First-principles data

Ar at the bcc Mo Σ17 (530)[001] symmetric tilt grain boundary (one impurity atom per 0.87 nm²) was studied in DFT-r2SCAN (remark: not checked against measurements), where its free-surface segregation energy, ΔE_seg^FS, relative to substitutional solute in bulk Mo, with the solute where cleavage leaves it (negative = segregation favored) equals -7.01 eV.